Simulation summary

TaMnBaN3 [No. 4]
functional: DFT-r2SCAN
maximum local magnetic moment: 3.71 μ_B
μ_0M_s: 0.00 T
FM stabilisation energy against the most favourable competing order: -94 meV per magnetic atom

PdN2O2F4 [No. 64]
functional: DFT-r2SCAN
theoretical band gap: 0.83 eV

Ca5In2P6 [Pbam]
functional: DFT-r2SCAN
net spin moment: 0.00 μ_B/atom

Pd2ZnSiO5 [No. 122]
functional: DFT-r2SCAN
ΔEf: -1.55 eV/atom